Calculated properties

Formula  Symmetry  System  Theory  Density of states within about 0.2 eV of the Fermi level [states/eV per atom]  Spin polarisation near the Fermi level [%]  Largest spin moment on one atom [μB]
FeNiPdPt  #123  +2.4% (001) biaxial strain  WC  0.910  -53.82  3.102